First-principles data

r²SCAN+rVV10 shifted to the HSE06 gap run on CaAl2Se4 in I422 finished: refractive index at long wavelengths = 2.37, electronic permittivity = 5.62, refractive index at 589 nm = 2.49, birefringence at long wavelengths = 0.108, birefringence at 589 nm = 0.127, Abbe number = 16
DFT (r2SCAN) run on HfCoAl in P-62m finished: elastic constant (C11) = 244 GPa, elastic constant (C12) = 89.5 GPa, elastic constant (C13) = 121 GPa, elastic constant (C33) = 194 GPa, elastic constant (C44) = 113 GPa
DFT (r2SCAN) run on Ni2BiTe in Pbcm finished: absorption of a small sphere in water (400 to 700 nm) = 19 μm²/μm³, absorption of a small sphere in water (700 to 1350 nm) = 3.8 μm²/μm³
DFT (r2SCAN) run on LaMnRu in Imma finished: interband ε2 (3 eV) = 19, interband ε2 (5 eV) = 8.9
DFT (r2SCAN) run on NiCu3 in C2/m finished: bulk modulus = 180 GPa
DFT (r2SCAN) run on V2Co9Al in P4/mmm finished: absorption of a small sphere in water (400 to 700 nm) = 9.3 μm²/μm³, absorption of a small sphere in water (700 to 1350 nm) = 2.7 μm²/μm³
DFT (r2SCAN) run on Mo2CrPtN in P4/mmm finished: volume = 13.2 Å³ per atom
DFT (r2SCAN) run on Sc4IrZn3 in P4/mmm finished: site moments (Ir) = 0.09 μB
DFT (r2SCAN) run on Y3Cu4Ge2 in P-62m finished: wavelength (dip in reflectance) = 580 nm, reflectance (dip in reflectance) = 45 %
DFT (r2SCAN) run on CrRh4Ge2 in R-3m finished: nearest neighbours (Rh–Ge) = 2.48 Å, nearest neighbours (Cr–Rh) = 2.54 Å
DFT (r2SCAN) run on Ni6Pt5 in P1 finished: log moment slope with log volume = 0.78, hydrostatic bulk modulus = 214 GPa
DFT (r2SCAN) run on Sc3Zn4Ge2 in P-62m finished: field gradient Vzz (Sc) = -1.68 ×10²¹ V/m², field gradient's asymmetry (Sc) = 0.61, quadrupole coupling size (Sc) = 8.95 MHz, highest NQR line (Sc) = 1.84 MHz, field gradient Vzz (Ge) = -9.01 ×10²¹ V/m², field gradient's asymmetry (Ge) = 0.00
DFT (r2SCAN) run on Ta8Rh in I4/mmm finished: elastic constant (C11) = 319 GPa, elastic constant (C12) = 156 GPa, elastic constant (C13) = 177 GPa, elastic constant (C33) = 282 GPa, elastic constant (C44) = 68.4 GPa, elastic constant (C66) = 68.6 GPa
r²SCAN+rVV10 run on Rb3InBr6 in P21/c finished: field gradient Vzz (In) = 1.75 ×10²¹ V/m², field gradient's asymmetry (In) = 0.35, quadrupole coupling size (In) = 32.7 MHz, highest NQR line (In) = 5.40 MHz
DFT (r2SCAN) run on Ti10Sn6Sb in P-31m finished: states at the Fermi level per eV per atom of its element (Ti 3d) = 0.87, states at the Fermi level per eV per atom of its element (Sn 5s) = 0.003, states at the Fermi level per eV per atom of its element (Sn 5p) = 0.059, states at the Fermi level per eV per atom of its element (Sb 5s) = 0.001, states at the Fermi level per eV per atom of its element (Sb 5p) = 0.056
r²SCAN+U run on Ra3Mn2O8 in R-3m finished: mean spins with what they induce (Mn) = 2 μB
r²SCAN+rVV10 run on C8H8Cl2Pt in P21/c finished: energy above hull = 180 meV/atom, cohesive energy = 4.75 eV/atom, density = 2.97 g/cm³, formation energy with spin-orbit coupling = -0.053 eV/atom
DFT (r2SCAN) run on SnAs2Se4 in Cmcm finished: electrons per atom (filled shells, Sn 5s) = 1.9, band centre from the valence band top (filled shells, Sn 5s) = -5.79 eV, electrons per atom (filled shells, Sn 5p) = 1.8, electrons per atom (filled shells, As 4s) = 1.9, band centre from the valence band top (filled shells, As 4s) = -10.41 eV, electrons per atom (filled shells, As 4p) = 2.7
DFT (r2SCAN) run on Mo5FeRh6 in Immm finished: nearest neighbours (Fe–Rh) = 2.70 Å, nearest neighbours (Mo–Rh) = 2.71 Å, nearest neighbours (Mo–Mo) = 2.72 Å
DFT (r2SCAN) run on MgNi6As3P in P-6m2 finished: volume = 12.9 Å³ per atom
DFT (r2SCAN) run on Ti2GaN in P63/mmc (remark: metallic, and in good metals electrons carry most of the heat) finished: electronic thermal conductivity by Wiedemann Franz at 300 K = 33 W/(m K), bulk over shear modulus = 1.43, longitudinal sound speed = 7.58 km/s, transverse sound speed = 4.56 km/s, mean sound speed = 5.05 km/s, Debye temperature = 641 K, minimum lattice thermal conductivity = 1.7 W/(m K)
DFT (r2SCAN) run on V2CoGa in Immm finished: log moment slope with log volume = 2.38, hydrostatic bulk modulus = 171 GPa
hybrid DFT (HSE06) run on ZnV2O2F8 in P-1 finished: calculated least direct gap = 5.36 eV, calculated band gap with spin-orbit coupling = 5.33 eV
DFT (r2SCAN) run on Rh7Al in Fm-3m finished: states at the Fermi level per eV per atom of its element (Rh 4d) = 0.93, states at the Fermi level per eV per atom of its element (Al 3p) = 0.10